Na2PdAs2 in P2_1/c; r2SCAN meta-GGA; E_form -0.56 eV per atom
Ca3PtSi5 in P-62m; r2SCAN meta-GGA; bulk modulus B 79 GPa
YAlB4 in Cmmm, compare: mixture; RPBE against the same mixture; ΔE_RPBE vs. competing-phase mixture 13 meV per atom
GeSi2O6 in C2; HSE06 hybrid DFT; theoretical bandgap 6.82 eV
Y2Pt3Al in P-3m1; the learned potential PET-MAD, at its own relaxed structure and not DFT's; equilibrium volume predicted by a machine-learned interatomic potential 20.62 Å³/atom; E_f (MLIP energies, MLIP-relaxed geometries) -1.218 eV per atom; ML-potential decomposition energy (negative if stable, all structures relaxed with the same potential) 99 meV per atom
Li3AsF6 in P1; r2SCAN meta-GGA; theoretical smallest direct band-gap energy E_g,dir 5.36 eV
UNi2Si2 in I4/mmm; r2SCAN meta-GGA; E_form -0.70 eV per atom
HfIr3B4 in P63/m; DFT (PBE); mass per unit volume 15.01 g/cm³; decomposition energy (negative if stable) 8 meV per atom; cohesion energy 7.19 eV per atom; electronic density of states at the Fermi level N(E_F) 0.31 per eV per atom
BiInTe3 in R3m; r²SCAN+rVV10; theoretical smallest direct band-gap energy E_g,dir 1.29 eV
Li3Ba2NbN4 in C2/c; r2SCAN meta-GGA; mass per unit volume 4.79 g/cm³; cohesion energy 4.43 eV per atom
TaPdGa in F-43m; r2SCAN meta-GGA; E_form -0.28 eV per atom
Li2MnFeO4 in P2/m; r²SCAN+U; site magnetic moment (max.) 3.96 Bohr magnetons; magnetization 0.00 T; energy of the lowest non-ferromagnetic order relative to the ferromagnetic state -15 meV per magnetic atom